DFT-HSE06 predicts that CdSbS2Cl (Pnma) has a computed band gap of 2.4 eV. DFT-r2SCAN predicts that Zr2V4Zn3C3 (C2/c) has a computed band gap of 0.0 eV. DFT-HSE06 predicts that Sr3In2Bi4 (Pnnm) has a computed band gap of 0.0 eV. DFT-HSE06 predicts that Gd6FeCl10 (P-1) has a computed band gap of 1.0 eV. r²SCAN+U predicts that MnAuPaO6 (P4_2nm) has a computed band gap of 0.2 eV. DFT-HSE06 gives K2ScHCl6 (C2/m) a computed band gap of 5.4 eV. DFT-HSE06 gives DyPoBr (Pmmn) (remark: 4f levels left out) a computed band gap of 1.4 eV. DFT-r2SCAN gives CaLa12Y3 (P4/mmm) a computed band gap of 0.0 eV. DFT-HSE06 gives La2Ni3As4 (P-4m2) a computed band gap of 0.0 eV. r²SCAN+rVV10 predicts that Rb3Nb2S11 (P2_1/c) has a computed band gap of 1.7 eV. DFT-HSE06 predicts that La6RuBr10 (P-1) has a computed band gap of 0.7 eV. DFT-HSE06 gives Li2ZnGeBr6 (P1) a computed band gap of 4.0 eV. DFT-HSE06 predicts that LuNi2O4 (Fd-3m) has a computed band gap of 0.0 eV. DFT-HSE06 predicts that AgSnO(AsO4) (C2/c) has a computed band gap of 2.3 eV. DFT-HSE06 gives KSrBP2O8 (Cc) a computed band gap of 7.2 eV. DFT-HSE06 gives LuAu3 (Pmmn) a computed band gap of 0.0 eV.